{"compound": "α-quartz silica", "space_group": "P3221, no. 154", "system": "boron–fluorine complex (B(Si)–F(i))", "method": "PBE0", "remark": "B_Si–F_i(-2) is lower with its parts further apart; B_Si–F_i can rearrange into a lower defect", "transition level ε(2-/1-) measured from the VBM [eV]": 4.56}